Relaxed structures from a DFT study of Si on Hf's site near the interface of amorphous HfO2 on amorphous SiO2

They can include metastable forms and reference structures, such as a clean host or a free molecule. Learned potentials proposed many of the starting structures, and made any amorphous part.

A periodic cell (Hf39O150Si36, charge -2), relaxed in r2SCAN:
225
Lattice="11 0 0 0 11 0 0 0 24.3671" pbc="T T T"
O 3.225 2.359 0.001
O 6.957 3.604 0.037
Si 3.441 0.552 0.08
Hf 8.007 7.268 0.14
Si 7.968 2.329 0.179
O 5.355 9.828 0.229
O 0.803 8.897 0.451
O 1.091 3.325 0.571
Hf 4.331 7.735 0.851
O 1.865 0.485 1.028
O 7.057 1.196 0.969
O 9.277 2.782 1.065
Hf 10.559 4.65 1.147
O 6.329 7.832 1.327
Hf 0.061 10.558 1.302
O 8.687 5.7 1.436
O 8.975 8.559 1.433
Hf 7.257 9.929 1.47
O 4.083 0.917 1.727
O 9.139 0.056 1.96
Hf 2.346 2.259 2.029
O 3.185 9.02 2.116
O 0.632 5.926 2.267
O 3.487 6.606 2.446
O 4.255 3.361 2.583
Hf 5.726 1.915 2.692
O 0.245 1.422 2.842
O 0.29 9.196 2.925
O 5.792 10.746 2.916
Hf 9.275 1.821 3.015
O 7.411 3.015 2.967
O 9.86 4.124 3.233
Hf 7.951 4.966 3.202
Hf 1.782 7.708 3.163
O 1.586 3.545 3.391
Hf 9.445 8.383 3.377
O 7.59 9.182 3.366
Hf 3.713 10.444 3.374
Hf 4.066 5.112 3.668
O 6.04 5.516 3.652
O 2.625 1.069 3.831
O 8.173 0.617 4.323
Hf 0.425 5.067 4.286
O 8.397 6.709 4.303
O 10.955 7.165 4.393
O 2.248 5.986 4.605
O 2.652 8.756 4.638
O 5.478 1.646 4.66
Hf 6.631 10.164 4.826
Hf 1.162 2.007 4.911
O 10.031 2.29 5.121
O 4.621 10.176 5.15
O 3.921 3.876 5.344
O 9.374 9.157 5.329
O 7.689 4.443 5.448
O 6.156 8.228 5.445
O 0.334 0.183 5.598
O 4.535 6.299 5.574
Hf 6.604 6.285 5.617
O 1.283 3.877 5.801
Hf 9.235 0.344 6.013
O 10.22 5.32 5.999
Hf 4.122 8.376 6.114
Hf 9.857 7.327 6.167
Hf 4.497 2.183 6.304
Hf 9.145 3.613 6.513
O 2.462 1.633 6.561
Hf 2.772 5.15 6.56
O 7.327 10.658 6.676
O 8.075 6.812 7.047
O 8.415 1.835 7.126
Hf 0.872 10.074 7.113
O 0.472 8.04 7.154
O 2.804 9.706 7.37
O 4.918 0.543 7.528
O 3.175 7.01 7.457
O 5.942 2.87 7.595
O 9.866 10.335 7.721
O 3.435 3.681 7.948
O 5.101 8.739 7.903
O 0.039 3.024 8.004
O 1.265 5.508 8.032
O 5.828 5.756 8.114
Hf 6.816 0.963 8.198
Hf 1.86 2.225 8.441
O 8.849 4.262 8.421
O 0.952 0.417 8.622
Hf 1.689 7.416 8.792
Hf 7.803 6.009 8.912
Hf 4.046 10.327 8.935
Hf 5.133 3.993 9.218
Hf 10.84 4.617 9.214
O 9.784 6.469 9.316
Hf 4.926 7.356 9.327
O 3.345 1.265 9.489
O 8.458 1.086 9.637
O 0.431 8.923 9.637
O 6.137 10.431 9.588
O 3.205 8.475 9.679
Hf 10.164 10.749 9.685
O 6.964 7.57 9.826
O 3.802 5.783 9.929
O 5.978 2.177 10.057
O 6.924 4.581 10.171
O 1.41 3.536 10.268
O 1.086 6.27 10.508
Hf 7.984 2.855 10.588
O 9.078 9.261 10.655
O 9.843 3.672 10.877
Hf 10.413 7.65 10.919
O 4.015 3.632 11.003
Hf 7.078 9.347 10.983
O 10.887 0.898 11.076
O 5.154 8.319 11.304
O 3.911 10.572 11.253
Hf 4.209 1.661 11.358
Hf 2.603 5.056 11.416
Hf 0.295 2.607 11.854
O 8.99 6.647 11.991
Si 4.194 9.293 12.194
O 7.327 10.859 12.213
O 2.387 1.879 12.326
O 7.847 2.397 12.462
O 0.364 7.915 12.604
O 5.408 1.557 12.908
O 1.013 4.342 12.969
O 3.487 5.895 12.986
O 7.27 8.231 13.047
O 2.934 8.682 13.006
Si 6.965 1.167 13.075
Si 8.408 7.09 13.402
O 5.193 9.744 13.428
O 0.321 1.893 13.745
Si 1.851 1.424 13.819
O 1.985 10.852 13.998
Si 0.072 7.623 14.15
Si 6.141 8.685 14.183
O 9.626 4.163 14.279
O 7.722 5.911 14.267
Si 0.229 4.563 14.414
Si 4.311 6.039 14.356
O 5.339 7.313 14.424
O 9.476 7.844 14.372
Si 2.329 9.345 14.371
O 7.327 0.93 14.638
O 5.075 4.619 14.599
O 0.417 6.144 14.66
O 2.784 2.177 14.886
O 1.01 8.643 14.969
Si 8.417 4.773 15.197
O 6.977 9.409 15.371
O 3.423 9.312 15.559
O 3.426 6.273 15.714
O 7.216 3.834 15.794
O 0.694 3.872 15.802
Si 7.589 10.882 15.82
Si 5.591 3.924 15.976
O 4.925 2.468 16.28
O 9.156 10.966 16.255
Si 3.371 2.012 16.379
O 9.202 5.415 16.456
O 3.061 0.522 16.891
O 0.266 1.45 16.892
Si 3.349 9.951 17.042
Si 0.864 2.965 17.125
O 6.828 0.301 17.184
O 5.029 4.84 17.21
Si 4.138 6.21 17.179
O 2.471 2.932 17.369
O 5.214 7.389 17.433
Si 9.932 0.712 17.481
O 4.751 9.879 17.748
Si 8.905 5.79 17.996
O 7.505 6.526 18.042
O 2.341 9.082 17.953
O 9.093 1.911 18.214
O 3.017 6.469 18.311
Si 6.142 10.367 18.299
O 0.134 3.523 18.469
O 10.065 6.743 18.555
Si 6.378 7.508 18.559
O 6.988 9.009 18.555
O 10.219 10.625 18.64
O 8.715 4.441 18.852
Si 2.576 7.879 19.035
Si 9.66 3.168 19.085
O 5.875 0.148 19.666
O 1.203 7.595 19.756
O 5.88 7.071 20.033
Si 10.65 7.308 19.956
O 3.665 8.37 20.132
Si 9.821 10.303 20.193
O 9.961 8.709 20.382
O 8.287 10.671 20.537
O 9.625 2.874 20.682
O 7.152 2.028 20.837
Si 6.91 0.441 20.865
O 10.746 0.232 21.131
O 10.437 6.178 21.091
Si 4.723 7.569 21.078
Si 8.312 2.812 21.64
O 3.93 6.314 21.695
O 7.737 4.271 21.983
O 5.447 8.514 22.175
O 6.256 10.998 22.267
O 1.512 10.06 22.531
Si 0.509 0.346 22.566
O 1.26 1.84 22.623
O 5.117 4.211 22.632
Si 10.652 6.548 22.675
O 1.032 7.394 22.695
O 2.488 4.305 22.773
Si 3.859 5.222 22.905
O 8.527 2.009 23.043
Si 6.612 4.575 23.126
O 9.407 7.41 23.152
Si 6.079 9.652 23.151
Si 1.95 2.989 23.546
O 6.747 6.107 23.505
Si 1.638 8.704 23.455
O 10.693 5.249 23.655
O 10.555 0.216 23.844
O 3.177 8.413 23.756
O 7.545 9.249 23.763
O 4.037 5.93 24.327

A periodic cell (Hf39O150Si36), relaxed in r2SCAN:
225
Lattice="11 0 0 0 11 0 0 0 24.3671" pbc="T T T"
O 3.272 2.42 0.001
Si 7.963 2.352 0.238
O 6.868 3.564 0.17
Hf 7.891 7.158 0.345
O 1.057 3.28 0.465
Hf 4.45 7.205 0.629
Si 3.592 10.759 0.721
O 1.114 8.673 0.911
O 2.044 0.283 0.982
O 7.106 1.214 1.065
O 9.275 2.785 1.117
Hf 10.575 4.546 1.124
O 6.257 8.075 1.168
O 8.96 8.589 1.344
Hf 7.374 10.069 1.51
Hf 0.112 10.56 1.477
O 8.626 5.735 1.586
O 4.221 0.901 1.746
O 3.756 9.415 1.669
Hf 2.495 2.267 1.888
O 9.181 0.039 2.003
O 0.683 5.877 2.179
O 3.538 6.691 2.344
O 4.292 3.369 2.571
O 0.302 1.3 2.732
Hf 5.785 1.945 2.76
Hf 1.61 7.66 2.95
O 5.93 10.777 2.98
Hf 9.322 1.816 3.074
O 7.491 2.966 3.086
O 0.201 9.228 3.057
O 9.921 4.084 3.211
O 1.613 3.466 3.299
O 7.557 9.043 3.33
Hf 7.993 4.917 3.384
Hf 9.384 8.302 3.371
Hf 3.845 10.407 3.503
Hf 4.088 5.133 3.666
O 6.076 5.491 3.693
O 2.697 1.01 3.769
Hf 0.499 5.001 4.244
O 2.851 8.738 4.243
O 8.238 0.545 4.323
O 0.001 7.111 4.285
O 8.464 6.676 4.394
O 2.287 5.969 4.514
O 5.459 1.661 4.68
Hf 1.261 1.944 4.869
Hf 6.749 10.038 4.87
O 10.114 2.24 5.078
O 4.747 10.134 5.234
O 3.946 3.868 5.291
O 9.33 9.105 5.289
O 7.774 4.421 5.515
O 6.201 8.121 5.481
O 0.396 0.13 5.598
O 4.527 6.259 5.562
O 1.337 3.83 5.736
Hf 6.599 6.188 5.795
Hf 9.295 0.304 6.018
O 10.299 5.291 5.957
Hf 9.89 7.276 6.134
Hf 4.159 8.326 6.094
Hf 4.523 2.205 6.338
O 2.496 1.62 6.547
Hf 2.798 5.125 6.537
Hf 9.288 3.564 6.575
O 7.388 10.62 6.696
O 8.466 1.815 7.086
O 8.158 6.812 7.079
O 0.522 8.017 7.079
Hf 0.902 10.056 7.16
O 2.848 9.687 7.275
O 3.18 6.992 7.406
O 4.954 0.54 7.508
O 5.997 2.868 7.587
O 9.894 10.304 7.713
O 3.486 3.666 7.901
O 5.126 8.697 7.854
O 0.066 3.035 7.955
O 1.306 5.467 8.002
O 5.922 5.757 7.998
Hf 6.848 0.952 8.187
O 8.889 4.235 8.448
Hf 1.894 2.215 8.452
O 0.974 0.43 8.632
Hf 1.707 7.383 8.752
Hf 7.877 6.019 8.938
Hf 4.085 10.316 8.903
Hf 5.181 3.973 9.218
Hf 10.892 4.607 9.237
O 9.863 6.459 9.282
Hf 4.949 7.347 9.319
O 3.389 1.254 9.468
O 6.138 10.411 9.548
O 8.501 1.089 9.595
O 3.228 8.46 9.613
O 0.477 8.913 9.56
Hf 10.168 10.754 9.688
O 6.978 7.558 9.802
O 3.87 5.746 9.886
O 6.025 2.173 10.032
O 6.94 4.6 10.146
O 1.452 3.496 10.244
Hf 8.037 2.875 10.535
O 1.142 6.242 10.478
O 9.115 9.235 10.622
O 9.903 3.656 10.866
Hf 10.482 7.659 10.9
O 4.053 3.61 10.982
Hf 7.104 9.326 10.96
O 10.913 0.871 11.083
O 5.15 8.316 11.272
O 3.918 10.558 11.251
Hf 4.242 1.637 11.37
Hf 2.646 5.032 11.413
Hf 0.335 2.574 11.88
O 9.07 6.602 11.917
O 7.387 10.884 12.089
Si 4.232 9.296 12.211
O 2.435 1.891 12.352
O 7.905 2.421 12.399
O 0.447 7.939 12.562
O 5.482 1.544 12.88
O 7.31 8.177 12.921
Si 7.05 1.169 12.997
O 1.02 4.331 12.963
O 3.497 5.909 12.957
O 3.024 8.693 13.101
Si 8.466 7.06 13.32
O 5.299 9.741 13.388
O 0.359 1.853 13.751
Si 1.907 1.442 13.861
Si 0.132 7.654 14.112
Si 6.226 8.634 14.106
O 2.124 10.883 14.055
O 7.735 5.913 14.186
O 9.627 4.192 14.289
Si 4.305 6.066 14.343
O 9.522 7.848 14.273
Si 0.231 4.592 14.41
O 5.38 7.302 14.374
O 7.529 0.87 14.506
Si 2.414 9.371 14.463
O 5.02 4.631 14.609
O 0.457 6.172 14.623
O 2.78 2.257 14.927
O 1.045 8.678 14.957
Si 8.389 4.799 15.176
O 7.154 9.301 15.242
O 3.424 6.375 15.688
O 3.454 9.343 15.71
Si 7.58 10.825 15.714
O 0.67 3.918 15.81
O 7.177 3.872 15.774
Si 5.556 3.993 16.008
Si 3.32 2.082 16.443
O 4.865 2.57 16.386
O 9.106 5.492 16.446
O 9.013 10.968 16.459
O 6.431 0.202 16.764
O 3.002 0.577 16.912
O 0.141 1.532 16.917
Si 0.782 3.03 17.152
O 5.042 4.99 17.203
Si 4.114 6.336 17.167
Si 3.275 10.018 17.184
O 2.382 2.972 17.427
O 5.158 7.548 17.447
Si 9.864 0.771 17.587
Si 8.811 5.85 17.989
O 2.212 9.133 18.027
O 7.475 6.695 18.092
O 4.545 10.026 18.142
Si 6.052 10.526 18.165
O 2.971 6.553 18.297
O 9.014 1.943 18.356
O 0.026 3.615 18.474
O 6.912 9.196 18.532
O 10.039 6.712 18.556
Si 6.328 7.678 18.57
O 10.282 10.72 18.739
O 8.579 4.497 18.838
Si 9.571 3.266 19.131
Si 2.463 7.907 19.079
O 6.229 0.665 19.253
O 1.103 7.587 19.832
Si 10.537 7.32 19.96
O 5.828 7.247 20.053
O 3.506 8.351 20.244
Si 9.828 10.316 20.248
O 9.784 8.704 20.33
O 8.371 10.902 20.625
Si 6.963 0.682 20.669
O 9.592 3.07 20.757
O 7.13 2.251 20.97
O 10.272 6.239 21.14
Si 4.632 7.577 21.111
O 10.882 10.959 21.279
O 5.973 0.002 21.73
O 3.956 6.23 21.71
Si 8.313 2.996 21.757
O 7.744 4.441 22.252
O 5.28 8.509 22.296
O 2.423 4.078 22.498
O 5.126 4.094 22.554
Si 0.581 0.152 22.718
O 1.297 1.626 22.695
Si 10.306 6.59 22.723
Si 3.767 4.984 22.753
O 1.645 9.918 22.909
Si 5.69 9.971 22.915
O 0.653 7.459 22.959
O 8.547 2.099 23.11
O 8.964 7.393 23.104
Si 6.48 4.552 23.287
Si 2.003 2.849 23.49
O 10.373 5.291 23.707
Si 1.613 8.499 23.716
O 4.403 10.597 23.732
O 3.135 8.022 23.818
O 6.334 6.046 23.915
O 6.961 9.859 23.896
O 10.587 0 23.977
O 3.764 5.482 24.282

A periodic cell (Hf39O150Si36, charge +1, net moment 1 μB), relaxed in r2SCAN:
225
Lattice="11 0 0 0 11 0 0 0 24.3671" pbc="T T T"
O 7.042 3.547 0.129
Si 4.135 0.301 0.226
Si 8.075 2.291 0.227
Hf 7.901 7.316 0.19
O 1.824 2.778 0.29
Hf 4.534 6.885 0.553
O 1.164 8.623 0.973
O 7.179 1.202 1.065
O 9.386 2.734 1.127
O 6.132 8.064 1.123
O 3.521 10.068 1.13
Hf 10.319 4.662 1.19
O 4.329 1.498 1.325
O 8.632 5.738 1.513
O 8.829 8.546 1.472
Hf 7.241 10.051 1.47
Hf 0.06 10.577 1.582
O 2.01 0.304 1.812
O 9.123 0.01 2.042
Hf 2.531 2.407 2.104
O 0.607 5.809 2.169
O 3.496 6.632 2.244
O 4.269 3.511 2.706
Hf 5.742 2.023 2.803
O 5.605 10.881 2.8
Hf 1.422 7.624 2.864
O 0.175 1.258 2.974
O 7.417 3.071 3.008
Hf 9.235 1.839 3.129
O 0.057 9.196 3.051
Hf 3.521 10.481 3.228
O 1.429 3.499 3.296
O 9.796 4.129 3.285
Hf 7.905 4.994 3.432
O 7.378 9.295 3.363
Hf 9.203 8.445 3.479
Hf 4.044 5.295 3.743
O 6.022 5.656 3.677
O 2.842 1.272 3.944
O 2.714 8.795 3.866
O 8.089 0.655 4.322
Hf 0.402 5.031 4.298
O 10.834 7.107 4.256
O 8.305 6.811 4.416
O 2.189 6.027 4.522
O 5.559 1.624 4.752
Hf 6.426 10.332 4.84
Hf 1.159 1.949 4.959
O 10.002 2.28 5.14
O 4.412 10.212 5.068
O 3.929 3.951 5.346
O 9.31 9.187 5.37
O 7.676 4.52 5.496
O 6.082 8.331 5.486
O 4.46 6.404 5.553
O 0.307 0.171 5.696
O 1.283 3.866 5.744
Hf 6.536 6.389 5.774
Hf 9.161 0.321 6.045
O 10.203 5.326 5.994
Hf 4.08 8.465 6.141
Hf 9.835 7.317 6.167
Hf 4.421 2.22 6.316
O 2.399 1.669 6.62
Hf 9.158 3.604 6.604
Hf 2.73 5.174 6.581
O 7.229 10.703 6.651
O 8.348 1.855 7.117
O 8.077 6.905 7.089
O 0.452 8.056 7.091
O 2.731 9.747 7.312
Hf 0.769 10.101 7.287
O 3.098 7.054 7.406
O 4.85 0.563 7.5
O 5.87 2.897 7.593
O 9.747 10.394 7.773
O 3.388 3.721 7.937
O 5.041 8.76 7.858
O 10.973 3.093 7.958
O 1.232 5.511 8.01
O 5.842 5.832 8.006
Hf 6.734 1.019 8.213
Hf 1.804 2.273 8.51
O 8.787 4.284 8.47
O 0.85 0.505 8.729
Hf 1.642 7.423 8.774
Hf 7.79 6.077 8.947
Hf 3.995 10.374 8.948
Hf 5.085 4.026 9.233
Hf 10.805 4.656 9.248
O 9.792 6.516 9.257
Hf 4.877 7.39 9.332
O 3.314 1.297 9.494
O 0.399 8.967 9.534
O 8.398 1.17 9.629
O 3.159 8.509 9.629
O 6.052 10.463 9.565
O 6.906 7.625 9.797
Hf 10.031 10.852 9.753
O 3.798 5.797 9.903
O 5.94 2.231 10.046
O 6.843 4.666 10.162
O 1.361 3.542 10.261
O 1.068 6.285 10.486
Hf 7.945 2.951 10.577
O 9.033 9.285 10.644
O 9.82 3.719 10.885
Hf 10.403 7.709 10.89
O 3.966 3.654 11.006
Hf 7.02 9.37 10.988
O 10.775 0.918 11.18
O 5.085 8.341 11.277
O 3.868 10.595 11.266
Hf 4.177 1.68 11.403
Hf 2.576 5.082 11.46
Hf 0.251 2.634 11.911
O 8.982 6.636 11.87
O 7.327 10.929 12.108
Si 4.163 9.317 12.216
O 2.351 1.892 12.34
O 7.822 2.474 12.436
O 0.358 7.933 12.565
O 5.42 1.568 12.913
O 7.255 8.197 12.934
Si 6.993 1.203 13.036
O 1.031 4.37 12.962
O 3.466 5.924 13.004
O 2.933 8.705 13.059
Si 8.394 7.048 13.297
O 5.233 9.746 13.395
O 0.314 1.932 13.787
Si 1.84 1.439 13.853
O 1.979 10.869 14.021
O 7.7 5.858 14.133
Si 0.057 7.636 14.118
Si 6.176 8.657 14.126
O 9.648 4.183 14.247
O 9.448 7.801 14.279
Si 0.242 4.59 14.422
Si 4.309 6.051 14.377
O 5.359 7.309 14.395
Si 2.308 9.365 14.422
O 7.5 0.884 14.533
O 5.036 4.613 14.595
O 0.437 6.171 14.643
O 2.791 2.177 14.906
O 0.956 8.674 14.955
Si 8.388 4.761 15.122
O 7.093 9.341 15.262
O 3.381 9.313 15.631
O 7.206 3.794 15.703
Si 7.674 10.822 15.718
O 0.695 3.901 15.808
O 3.483 6.324 15.763
Si 5.592 3.912 15.958
O 4.929 2.466 16.288
O 9.188 10.874 16.315
Si 3.38 2.012 16.403
O 9.084 5.454 16.403
O 0.282 1.446 16.85
O 6.73 0.251 16.938
O 3.078 0.526 16.939
Si 0.872 2.962 17.111
Si 3.332 9.954 17.119
O 5.094 4.846 17.208
Si 4.226 6.231 17.214
O 2.474 2.943 17.375
Si 10.021 0.632 17.494
O 5.355 7.367 17.478
O 4.715 9.856 17.879
Si 8.937 5.692 17.987
O 2.344 9.085 18.061
Si 6.153 10.432 18.18
O 9.15 1.766 18.297
O 7.707 6.643 18.279
O 3.112 6.497 18.363
O 0.125 3.486 18.455
O 10.279 6.394 18.532
Si 6.478 7.57 18.629
O 7 9.108 18.592
O 10.462 10.553 18.63
O 8.655 4.301 18.763
Si 9.673 3.096 19.078
Si 2.586 7.86 19.109
O 6.087 0.484 19.379
O 1.203 7.578 19.837
Si 10.67 7.139 19.904
O 5.941 7.132 20.104
O 9.755 8.465 20.113
Si 9.9 10.077 20.085
O 3.625 8.271 20.303
O 8.486 10.797 20.359
Si 7.092 0.546 20.616
O 9.722 2.896 20.704
O 7.269 2.106 20.953
O 10.51 6.102 21.144
Si 4.731 7.438 21.136
O 10.869 10.526 21.286
Si 8.467 2.855 21.725
O 4.051 6.069 21.711
O 6.351 10.772 21.81
O 7.977 4.34 22.202
O 2.842 3.563 22.33
O 1.165 1.434 22.419
O 5.407 3.977 22.435
O 5.394 8.358 22.354
Si 3.967 4.708 22.639
Si 10.573 6.379 22.736
Si 0.59 10.922 22.661
Si 6.19 9.662 22.916
O 0.871 7.297 23.048
O 1.754 9.803 22.963
O 8.662 1.982 23.11
Si 2.312 2.272 23.175
Si 6.708 4.5 23.213
O 9.228 7.14 23.166
O 3.475 1.101 23.373
O 10.649 5.046 23.678
O 7.537 9.284 23.738
O 6.46 5.987 23.84
Si 1.745 8.415 23.807
O 3.266 7.911 23.928
O 10.719 10.9 24.021
O 3.874 5.152 24.184
O 5.485 10.507 24.16

A periodic cell (Hf39O150Si36, charge +2), relaxed in r2SCAN:
225
Lattice="11 0 0 0 11 0 0 0 24.3671" pbc="T T T"
Si 4.123 0.447 0.104
O 6.972 3.542 0.111
Si 8.015 2.288 0.202
Hf 7.905 7.324 0.182
O 1.826 2.752 0.271
Hf 4.542 6.872 0.579
O 1.118 8.609 0.945
O 7.103 1.175 1
O 3.16 10.348 1.011
O 9.32 2.747 1.109
Hf 10.279 4.665 1.176
O 6.136 8.051 1.17
O 4.303 1.536 1.283
O 8.614 5.754 1.524
O 8.827 8.579 1.465
Hf 7.207 10.037 1.478
Hf 10.962 10.532 1.528
O 2.108 0.135 1.681
O 9.078 0.038 2.014
Hf 2.478 2.394 2.104
O 0.602 5.776 2.165
O 3.492 6.595 2.252
O 0.252 1.254 2.741
O 4.233 3.485 2.715
Hf 5.723 2.025 2.786
Hf 1.387 7.609 2.834
O 5.561 10.852 2.76
O 7.419 3.025 3.001
O 0.026 9.186 3.037
Hf 9.277 1.845 3.109
O 1.443 3.477 3.342
O 9.799 4.104 3.272
Hf 3.571 10.456 3.311
O 7.377 9.305 3.379
Hf 7.899 4.961 3.454
Hf 9.182 8.411 3.483
O 6.021 5.615 3.684
Hf 4.04 5.281 3.76
O 2.712 8.779 3.768
O 2.792 1.213 3.887
O 10.833 7.092 4.245
O 8.119 0.653 4.317
Hf 0.409 5.02 4.305
O 8.297 6.787 4.419
O 2.191 6.014 4.542
O 5.532 1.581 4.731
Hf 6.45 10.336 4.866
Hf 1.205 1.955 5.009
O 10.065 2.25 5.098
O 4.411 10.177 5.091
O 3.932 3.927 5.351
O 9.322 9.168 5.361
O 7.697 4.494 5.5
O 6.104 8.322 5.506
O 4.478 6.385 5.572
O 0.351 0.15 5.686
O 1.29 3.864 5.773
Hf 6.56 6.372 5.798
Hf 9.203 0.297 6.032
O 10.214 5.32 5.988
Hf 9.861 7.311 6.178
Hf 4.122 8.431 6.214
Hf 4.467 2.232 6.358
O 2.442 1.666 6.623
Hf 9.199 3.584 6.621
Hf 2.745 5.165 6.6
O 7.261 10.69 6.652
O 8.392 1.833 7.1
O 8.104 6.902 7.097
O 0.483 8.042 7.092
O 2.768 9.734 7.328
Hf 0.804 10.085 7.296
O 3.126 7.037 7.436
O 4.888 0.555 7.508
O 5.922 2.895 7.607
O 9.78 10.381 7.765
O 3.425 3.705 7.942
O 5.085 8.747 7.896
O 10.99 3.081 7.955
O 1.252 5.501 8.021
O 5.873 5.829 8.016
Hf 6.774 1.011 8.232
Hf 1.826 2.269 8.539
O 8.81 4.289 8.454
O 0.877 0.502 8.723
Hf 1.662 7.413 8.802
Hf 7.814 6.078 8.963
Hf 4.032 10.37 8.976
Hf 5.113 4.023 9.259
Hf 10.819 4.648 9.256
O 9.817 6.509 9.267
Hf 4.902 7.377 9.378
O 3.34 1.289 9.497
O 0.421 8.961 9.534
O 8.425 1.171 9.631
O 3.184 8.502 9.645
O 6.086 10.462 9.579
O 6.934 7.621 9.821
Hf 10.056 10.848 9.753
O 3.823 5.783 9.916
O 5.962 2.225 10.055
O 6.873 4.66 10.175
O 1.372 3.526 10.261
O 1.086 6.276 10.499
Hf 7.953 2.937 10.612
O 9.057 9.292 10.655
O 9.829 3.713 10.885
Hf 10.415 7.707 10.907
O 3.982 3.645 11.013
Hf 7.048 9.37 11.021
O 10.803 0.916 11.17
O 5.109 8.339 11.293
O 3.889 10.588 11.266
Hf 4.178 1.675 11.425
Hf 2.586 5.07 11.482
Hf 0.255 2.628 11.928
O 8.986 6.651 11.88
O 7.344 10.94 12.126
Si 4.179 9.315 12.227
O 2.353 1.891 12.346
O 7.831 2.475 12.469
O 0.371 7.928 12.576
O 5.423 1.571 12.922
O 1.045 4.362 12.967
O 3.482 5.926 12.999
O 7.271 8.214 12.963
Si 6.993 1.203 13.064
O 2.943 8.7 13.055
Si 8.405 7.055 13.316
O 5.246 9.753 13.402
O 0.315 1.917 13.792
Si 1.844 1.434 13.864
O 1.994 10.865 14.015
O 7.71 5.861 14.142
Si 0.072 7.633 14.132
O 9.656 4.183 14.236
Si 6.179 8.665 14.151
O 9.464 7.801 14.295
Si 0.249 4.587 14.431
Si 4.319 6.052 14.378
O 5.364 7.311 14.398
Si 2.322 9.362 14.421
O 7.465 0.889 14.569
O 5.046 4.615 14.594
O 0.453 6.166 14.647
O 2.792 2.186 14.906
O 0.974 8.672 14.962
Si 8.398 4.755 15.124
O 7.074 9.352 15.3
O 3.405 9.316 15.618
O 7.21 3.8 15.711
O 3.471 6.32 15.749
O 0.694 3.887 15.811
Si 7.659 10.832 15.757
Si 5.595 3.916 15.962
O 4.933 2.468 16.288
O 9.185 10.892 16.312
Si 3.382 2.019 16.405
O 9.114 5.433 16.402
O 3.078 0.53 16.926
O 0.281 1.442 16.875
O 6.748 0.264 17.003
Si 0.872 2.96 17.123
Si 3.332 9.959 17.105
O 5.078 4.849 17.207
Si 4.203 6.229 17.205
O 2.475 2.944 17.381
Si 10.008 0.637 17.504
O 5.328 7.372 17.46
O 4.706 9.856 17.876
Si 8.932 5.689 17.979
O 2.32 9.093 18.023
O 7.684 6.63 18.225
Si 6.14 10.42 18.215
O 9.146 1.771 18.317
O 3.08 6.501 18.346
O 0.122 3.497 18.461
O 10.258 6.404 18.543
Si 6.462 7.555 18.601
O 6.989 9.09 18.601
O 10.404 10.538 18.635
O 8.646 4.308 18.77
Si 9.67 3.107 19.084
Si 2.557 7.874 19.075
O 6.034 0.423 19.454
O 1.18 7.61 19.827
Si 10.653 7.153 19.908
O 5.921 7.101 20.072
O 9.717 8.461 20.138
Si 9.854 10.072 20.091
O 3.613 8.301 20.25
O 8.44 10.777 20.421
Si 7.063 0.565 20.662
O 9.719 2.923 20.716
O 7.26 2.14 20.912
Si 4.711 7.463 21.08
O 10.51 6.124 21.161
O 10.864 10.531 21.258
Si 8.446 2.881 21.71
O 4.004 6.13 21.698
O 6.334 10.908 21.945
O 7.944 4.359 22.204
O 2.757 3.658 22.292
O 5.38 8.402 22.278
O 1.157 1.442 22.397
O 5.353 4.023 22.41
Si 3.918 4.768 22.607
Si 0.583 10.927 22.624
Si 10.621 6.391 22.747
Si 6.128 9.682 22.918
O 1.749 9.81 22.948
O 0.969 7.252 23.037
O 8.621 1.997 23.093
Si 2.278 2.341 23.113
O 3.528 1.243 23.24
Si 6.663 4.513 23.198
O 9.312 7.193 23.235
O 10.659 5.045 23.675
O 6.45 6.005 23.838
Si 1.767 8.423 23.8
O 7.462 9.297 23.758
O 3.312 8.019 24.032
O 10.701 10.904 23.978
O 3.83 5.193 24.158
O 5.296 10.391 24.19
